## Sc4SiTe3 (space group P2/c)
r2SCAN+rVV10 results
net moment: 0.00 μB/atom

## Ga2BiAs (space group I-42d)
r2SCAN+rVV10 results
density: 6.60 g/cm³
energy above competing phases: 33 meV/atom
cohesive energy: 3.10 eV/atom
states at Fermi level: 0.00 per eV per atom

## Mo2CoB2 (space group Immm)
r²SCAN results
density: 8.93 g/cm³
energy above competing phases: -8 meV/atom
cohesive energy: 6.13 eV/atom
states at Fermi level: 0.52 per eV per atom

## Na2ZnGeO4 (space group Pc), temperature: 300, mass of: Ge, mass: 28.1
Boltzmann equation in r2SCAN, with Ge's mass set to 28.1 results
mean lattice thermal conductivity at 300 K by the Boltzmann equation in r2SCAN, with one element's mass changed: 6.43 W/(m K)
lattice thermal conductivity in its best direction at 300 K by the Boltzmann equation in r2SCAN, with one element's mass changed: 7.72 W/(m K)
lattice thermal conductivity in its worst direction at 300 K by the Boltzmann equation in r2SCAN, with one element's mass changed: 5.09 W/(m K)
ratio of the best direction's lattice thermal conductivity to the worst's at 300 K by the Boltzmann equation in r2SCAN, with one element's mass changed: 1.52
mean lattice thermal conductivity with one isotope of each element at 300 K by the Boltzmann equation in r2SCAN, with one element's mass changed: 6.48 W/(m K)
mean width of the phonons, as a share of their frequency, at 300 K by the Boltzmann equation in r2SCAN, with one element's mass changed: 2.40 %

## YInO3 (space group P63cm)
derived from AMSET without the carriers' screening of phonons (r2SCAN's bands fitted to HSE06's, with spin-orbit coupling), and from the phonons' Boltzmann equation (r2SCAN) results
peak figure of merit with electrons at 900 K for the lattice scaled from 300 K: 0.049

## ScIr3B (space group Pm-3m)
r²SCAN results
energy of formation: -0.70 eV/atom

## Cu2HfIn (331) (space group Fm-3m)
r²SCAN results
surface energy: 1.61 J/m2

## Ho3Pd3Ga8 (001) (space group Immm)
r²SCAN results
surface energy: 1.30 J/m2